Calculated properties

With DFT-r2SCAN, we obtain for a (100)-oriented film of NiAgZn4 (t_film ≈ 13 Å, surface ∥ parent {001}_tet) a work function of 3.76 eV.

Calculations on the La2InGe(010) surface (No. 38) (4.6-Å-thick slab) with DFT-PBEsol yield a work function of 3.01 eV.

Calculations on the strontium mononitride(110) surface (No. 12) (9.0-Å-thick slab) with MS1 yield a work function of 2.19 eV.

Calculations on the Sc4Au3In(11-20) surface (No. 166) (12.0-Å-thick slab) with DFT-PBEsol yield a work function of 3.82 eV.

Calculations on the V5Cr(100) surface (No. 65) (10.4-Å-thick slab) with DFT-r2SCAN yield a work function of 4.71 eV.

Calculations on an atomically thin sheet of HfTaTi2Se8 (No. 8) (1L nanosheet) with DFT (LDA) yield a work function of 5.34 eV.

With r2SCAN+SOC, we obtain for the ZrAuAl2(100) surface (No. 63) (10.2-Å-thick slab) a work function of 4.42 eV.

Calculations on the Au5Cu2(001) surface (No. 15) (3.6-Å-thick slab) with DFT-PBEsol yield a work function of 4.89 eV.

Calculations on the ThCr2Si2-type BaRh2As2(101) surface (7.7-Å-thick slab) with DFT-r2SCAN yield a work function of 3.75 eV.

Calculations on the Nb2WMo8(001) surface (No. 12) (13.6-Å-thick slab) with r2SCAN+SOC yield a work function of 3.64 eV.

With DFT-r2SCAN, we obtain for the Sr2NiCu(11-20) surface (No. 160) (4.2-Å-thick slab) a work function of 2.87 eV.

Calculations on the Ti3CrRu4(110) surface (No. 123) (8.6-Å-thick slab) with DFT-r2SCAN yield a work function of 4.63 eV.

With AM05, we obtain for the indium bismuthide(11-20) surface (No. 187) (8.6-Å-thick slab) a work function of 3.93 eV.

With HISS, we obtain for the TaNiGa(10-10) surface (No. 189) (5.4-Å-thick slab) a work function of 4.26 eV.

With DFT-PBEsol, we obtain for the LaYAgCu(110) surface (No. 99) (10.0-Å-thick slab) a work function of 3.01 eV.

Calculations on the V3Mo2Pd(110) surface (No. 123) (8.7-Å-thick slab) with DFT-r2SCAN yield a work function of 4.64 eV.

Calculations on the (010) surface of orthorhombic Cu2GeSe3 (Imm2) (17.5 Å film) with DFT (LDA) yield a work function of 4.85 eV.

Calculations on the RbKSc2As2O(100) surface (No. 107) (10.8-Å-thick slab) with r2SCAN+D3(BJ)-ATM yield a work function of 2.54 eV.

Calculations on the (110) surface of Zr2TiNb2N5 (I4mm) (6.6 Å film) with DFT-HSE06 (remark: doubtful: the cell's symmetry or starting geometry may have kept it from a lower structure) yield a work function of 2.36 eV.

With HISS, we obtain for the Pd3Au2AgSn6(100) surface (No. 12) (13.2-Å-thick slab) a work function of 4.50 eV.

Calculations on the LaIr2In2(100) surface (No. 139) (6.4-Å-thick slab) with DFT-r2SCAN yield a work function of 4.04 eV.

Calculations on the Rh2Zn4GeSi(11-20) surface (No. 187) (4.1-Å-thick slab) with optB88-vdW yield a work function of 4.79 eV.

Calculations on the Hf5CN4(110) surface (No. 12) (12.1-Å-thick slab) with r2SCAN+SOC yield a work function of 3.50 eV.

With PBEsol+D3+SOC, we obtain for the Ag5In2Sn2(010) surface (No. 2) (10.1-Å-thick slab) a work function of 4.13 eV.